DFT results

According to r2SCAN+rVV10, the removal of one surface atom as SiCl3(g) on (2×1) Si(100) with H on every dimer atom, one each, plus 5.1 adsorbed HCl per nm² (1.18 nm² surface cell) (remark: not checked against measurements; a rebuilt layer, which a real surface needn't reach; an upper bound) has a removal energy (at the easiest site found, with any ligands taken from the surface) of 3.10 eV.